DFT results

r²SCAN run on orthorhombic lanthanum tantalate, (110) slab, terminated by O over La, from the bulk band edges finished: electron affinity = 2.13 eV
r²SCAN+rVV10 with HSE06 band edges run on Mg2CdSeS2 (space group Cmc21), N(Se) center finished: zero phonon line (electron capture at charge 0) = 2.45 eV, relaxation energy (electron capture at charge 0) = 0.70 eV, mean phonon energy (electron capture at charge 0) = 33 meV, lower bound on the Huang Rhys factor (electron capture at charge 0) = 21.0, classical barrier to nonradiative capture (electron capture at charge 0) = 1.10 eV, emission peak if radiative (electron capture at charge 0) = 1.75 eV
r²SCAN run on Ru2TiGe (space group Fm-3m), (111) surface, ending in half a plane of Ru over Ti finished: work function = 3.94 eV
HSE06 run on ZnGa4As4S (space group R3m), S(As) center, site 3a at 0 0 0.95 finished: transition level above valence band (+1/0) = 1.42 eV, transition level below conduction band (+1/0) = 0.00 eV
r²SCAN+rVV10 with HSE06 band edges run on CuP2Se (space group Pbca), N(Se) center, in the growth that favours it most finished: formation energy with Fermi level at valence band top (charge 0) = 2.83 eV, formation energy with Fermi level at valence band top (charge -1) = 3.57 eV
r²SCAN run on Tb2Si2O7 (space group P-1), (001) surface, ending in O over 2 O, from the bulk band edges (remark: 4f levels left out) finished: ionization potential = 6.59 eV
r²SCAN run on Sr2ZnRuO6 (space group C2/m), (20-1) slab, terminated by SrO2 over O and, on the other side, terminated by Zn over SrO2 finished: mean surface energy = 1.12 J/m², mean tensile surface stress averaged over directions = -0.7 N/m
r²SCAN run on ScZn12 (space group I4/mmm), (101) slab, terminated by half a layer of Zn over ScZn4 finished: work function = 4.24 eV
HSE06 run on Gd2S3-type Y2O3 (space group Pnma), S on O's site, site 4c at 0.03 0.25 0.39 (remark: further charges may be stable) finished: transition level above valence band (+4/+2) = 1.19 eV, transition level below conduction band (+4/+2) = 3.09 eV, transition level above valence band (+2/0) = 1.39 eV, transition level below conduction band (+2/0) = 2.89 eV
HSE06 run on Ga4Sb3As (space group P-43m), C(Sb) center finished: transition level above valence band (0/-1) = 0.02 eV, transition level below conduction band (0/-1) = 0.45 eV
r²SCAN run on tin triphosphide (space group R-3m), (01-12) slab, terminated by half a layer of Sn over P finished: surface energy = 0.56 J/m2
r²SCAN run on monoclinic zirconium dioxide (space group P21/c), nearest-neighbor Mg(Zr)–Sc(Zr) pair finished: transition level above valence band (-1/-3) = 0.83 eV